First-principles data

Compound & Symmetry & Case & Method & Remark & Result \\
\hline
LuLaO2 & R-3m & - & r²SCAN+rVV10 & doubtful & avg. Fermi velocity v_F 4.788 10⁵ m/s \\
TaRhNi2 & I4/mmm & - & rMS-RPBEl & - & avg. Fermi velocity v_F 2.104 10⁵ m/s \\
orthorhombic Ni2AuCu & Cmmm, orthorhombic & - & LAK & doubtful & avg. Fermi velocity v_F 4.201 10⁵ m/s \\
CaCu & R-3m & - & rev-vdW-DF2 & doubtful & avg. Fermi velocity v_F 4.882 10⁵ m/s \\
tetragonal CaPtLi2 & P4/mmm, tetragonal & on the lattice of CaPtAu2 & rev-vdW-DF2 & doubtful & avg. Fermi velocity v_F 5.096 10⁵ m/s \\
orthorhombic titanium trialuminide & Pmmm, orthorhombic & - & optB88-vdW & doubtful & avg. Fermi velocity v_F 3.872 10⁵ m/s \\
L12 VPt3 & - & -1.5% uniaxial strain along [001] & r2SCAN & doubtful & avg. Fermi velocity v_F 2.938 10⁵ m/s \\
orthorhombic NbGa & Cmcm, orthorhombic & -1.5% biaxial strain in the (010) plane, other dimensions held & HSEsol & - & avg. Fermi velocity v_F 5.099 10⁵ m/s; E_strained − E_unstrained 10.11 meV/atom; mean in-plane normal stress in the tension-positive convention -7.016 GPa \\
CsCl-type MnPd & - & -2% biaxial strain in the (110) plane & LDA & not the ground state; doubtful & avg. Fermi velocity v_F 4.230 10⁵ m/s; E_strained − E_unstrained 10.60 meV/atom \\
cubic TiAu2In & Fm-3m, cubic & - & r2SCAN & - & avg. Fermi velocity v_F 4.370 10⁵ m/s \\
MoAl & Fd-3m & - & MS2 & doubtful & avg. Fermi velocity v_F 5.060 10⁵ m/s \\
B11 TiAg & P4/nmm, tetragonal & - & HISS & doubtful & avg. Fermi velocity v_F 4.511 10⁵ m/s \\
tetragonal Au3Al & P4/mmm, tetragonal & - & PBEsol & doubtful & avg. Fermi velocity v_F 10.50 10⁵ m/s \\
trigonal AuSnAs & P3m1, trigonal & - & HSE06 & doubtful & avg. Fermi velocity v_F 10.15 10⁵ m/s \\
tetragonal tin telluride & P42/mmc, tetragonal & - & HSE06 & doubtful & avg. Fermi velocity v_F 6.347 10⁵ m/s \\
L12 TiPd3 & Pm-3m, cubic & +1.5% biaxial strain in the (111) plane & HISS & - & avg. Fermi velocity v_F 3.251 10⁵ m/s; E_strained − E_unstrained 7.825 meV/atom; mean in-plane normal stress in the tension-positive convention 5.455 GPa \\
ScLaYAg & P4mm & - & optPBE-vdW & doubtful & avg. Fermi velocity v_F 2.375 10⁵ m/s \\
hexagonal tin arsenide & P63/mmc, hexagonal & - & vdW-DF3-opt1 & doubtful & avg. Fermi velocity v_F 8.974 10⁵ m/s \\
tetragonal MgLaSn2 & P4/mmm, tetragonal & - & optB88-vdW & doubtful & avg. Fermi velocity v_F 6.338 10⁵ m/s \\
rhombohedral La2PtSe & R-3m, rhombohedral & - & r²SCAN+SOC & doubtful & avg. Fermi velocity v_F 2.361 10⁵ m/s \\
L12 Pt3Ag & Pm-3m, cubic & +1.6% uniaxial strain along [001], other dimensions held & HSE06 & - & avg. Fermi velocity v_F 5.434 10⁵ m/s; E_strained − E_unstrained 3.319 meV/atom; uniaxial tensile stress (negative in compression) 4.135 GPa \\
tetragonal Sc2AuIn & P4/mmm, tetragonal & at 0.5 GPa & BLYP & doubtful & avg. Fermi velocity v_F 3.137 10⁵ m/s \\
cubic ZrAu2Ga & Fm-3m, cubic & - & HISS+SOC & doubtful & avg. Fermi velocity v_F 9.091 10⁵ m/s \\
tetragonal ordered PdGe0.5Si0.5 & P4mm, tetragonal & - & mBEEF & doubtful & avg. Fermi velocity v_F 7.472 10⁵ m/s \\